Within optB88-vdW, Bi substituting for Ir in Nb3Ir in Pm-3n (1 in 8) (remark: doubtful: it includes the strain energy of another functional's geometry) is found to have a substitution energy of 3.20 eV. A Pt dopant on a Pd site in Pd₃Te₈ in R3̄ (1 of 9 replaced) was studied in OFR2 (remark: doubtful: it includes the strain energy of another functional's geometry), where its substitution energy equals -0.06 eV.